vdW-DF2 predicts that aniline adsorbed on TiN(111), with a full layer of NH in the places of the next N (molecular adsorbate, areal density 1.08 nm⁻²) (remark: not checked against measurements; an idealized termination) has a binding energy to the surface (negative if bound) of -0.51 eV.
DD-r2SCAN predicts that interstitial C in wurtzite AlN (space group P63mc) (in its lowest form at each charge) (remark: the spin is unsure; not checked against measurements) has a P_min (q = 0), lowest principal value of the elastic dipole tensor Pij (P > 0 for expansion) of 15.0 eV, an intermediate eigenvalue of the elastic dipole tensor in charge state 0 (positive for lattice expansion) of 15.5 eV and a maximum eigenvalue of the elastic dipole tensor Pij for q = 0 (positive = expansive) of 23.4 eV.
r2SCAN+rVV10 predicts that HfCl4 adsorbed on fluorinated MgO(111), with 13.1 bridging F per nm² (coverage 1.09 per nm², intact) has a shortest non-bonded adsorbate Hf to surface F distance of 3.57 Å and a largest adsorption-induced change in Hf-Cl bond length of 0.002 Å.
PBEsol ΔSCF on r2SCAN+rVV10 geometries gives an O atom (in CH3O3S; bonded to S; accepting an H bond from O) of the adsorbed product of the step OH* + MeSO3H → O3SMe* + H2O on hydroxylated hexagonal La2O3(0001), with 10.0 OH per nm² (coverage 0.83 per nm²) (remark: not checked against measurements; one of several forms of this termination; the surface is metastable, as it has a lower form; the product may have lower forms; a little less sure, as it converged slowly) an O 1s core-electron binding energy (CEBE) shift referenced to O attached to S in an isolated CH3SO3H molecule of -2.37 eV.